Computed values

## trigonal Li5In4 in P-3m1
DFT-r2SCAN results
DOS within ~0.2 eV of EF: 0.158 states/eV per atom

## NiAs-type PtBi
DFT-r2SCAN results
DOS within ~0.4 eV of EF: 0.474 states/eV per atom
highest Γ-point phonon frequency of the simulation cell: 125.9 cm-1